SnGe₃Si₂N₈ (Pm, no. 6), +6.75% shear strain between [001] and [010]; r²SCAN+rVV10 (remark: doubtful); m_h* (harmonic average over directions): 1.884 m_0